DFT results

* B2 PdSc: PBEsol + Boltzmann transport with electron-phonon scattering (remark: the same calculation in r2SCAN missed its lab check on Hall coefficients for a constant mean free path) ordinary Hall coefficient R0 in the weak-field limit at 295 K (negative for electron-like carriers) -0.386 ×10⁻¹⁰ m³/C, 295 K carrier Hall mobility (phonon scattering only) 3.3 cm²/Vs
* Pd2As (Cmc21), r2SCAN structure, axes a < c < b: r2SCAN + Boltzmann transport with a constant relaxation time (remark: this method missed its lab check on Hall coefficients for a constant mean free path) ordinary RH at 295 K (H ∥ a, low-field limit, negative if electron-like) -12.1 ×10⁻¹⁰ m³/C, low-field Hall coefficient R0 for H ∥ b at T = 295 K 1.41 ×10⁻¹⁰ m³/C, low-field ordinary Hall coeff. (295 K, B ∥ c, n-type negative) 1.79 ×10⁻¹⁰ m³/C, 295 K ordinary Hall coeff. (low field, avg. over directions, − for electrons, + for holes) -2.96 ×10⁻¹⁰ m³/C